According to r2SCAN+rVV10, the (010) surface of TiSi in Cmmm (16.8 Å film) has a density of states within about 0.2 eV of the Fermi level of 0.588 states/eV per atom.
At the MACE-MPA-0 (machine-learned potential) level, Ti(Mo)⁰ in TiMoN2 in P-3m1 (biaxially strained by +0.5% in the (0001) plane, supercell of 36 atoms, pure-element chemical potentials) shows a formation energy of -2.36 eV.
According to PBE, a (10-11) slab of nickel monoaluminide (NiAl) in P6/mmm (film thickness 7.6 Å) (remark: doubtful: it includes the strain energy of another functional's geometry) has a surface energy of 2.46 J/m².
According to PBE+D3(BJ), a sheet of ordered Hf0.5Zr0.5S2 in C2/m (N = 2 layers) has an electron affinity of 5.31 eV.
At the HSE06@PBE level, the (001) surface of HfZrO4 in P21/m (7.1 Å film) (remark: doubtful: the cells may differ in a second way, such as a distortion that only some of them made, so their differences needn't come from the stated change) shows a calculated band gap of 5.47 eV.
According to PET-MAD-S 1.6 (machine-learned potential), Hg(In) (site 1 of 2) in ordered In0.4Ga0.4Al0.2As in Cm (1 of 6 replaced) has a substitution energy of 1.30 eV.
According to PBE, Al6N4AsP in Cm has a volume of 13.6 Å³ per atom.
According to PBEsol, the β-GaAlO3 (110) surface (film thickness 5.8 Å) has a surface energy of 1.24 J/m².
According to r2SCAN+rVV10, In2Ga3AlSb2As4 in Cm (remark: doubtful: it includes the strain energy of another functional's geometry) has a formation energy of -0.32 eV per atom.
According to HSE06@PBE, the ordered Hg0.25Zn0.75S (11-20) surface in P3m1 (film thickness 5.8 Å) has an electron affinity of 3.58 eV.
According to HSE06@PBE, SnCdSSe in R3m (remark: doubtful: the step to a band edge, which was taken from another method's bands, may not hold here) has a calculated smallest direct gap of 0.716 eV.
At the PET-OMat-S (machine-learned potential) level, Ti3CrCN3 in Cm shows a lowest optical phonon at the zone centre (negative if imaginary) of 146.0 cm⁻¹.
According to PET-MAD-S 1.6 (machine-learned potential), Al(As)⁰ (next to 3 Al and 1 Ga) in InGaAlAs3 in P3m1 (24-atom simulation cell, with respect to the elemental phases) has a formation energy of 3.58 eV.
According to PBE, Cd6Te5Se in P31m has a lowest optical phonon at the zone centre (negative if imaginary) of 29.05 cm⁻¹.
At the r2SCAN level, Al(Ru)⁰ in RuCuAl4 in R-3m (24-site supercell) shows a density of states within about 0.4 eV of the Fermi level of 0.384 states/eV per atom.
At the HSE06@PBE level, a sheet of ordered MoS1.5Se0.5 in C2/m (N = 2 layers) shows an electron affinity of 4.07 eV.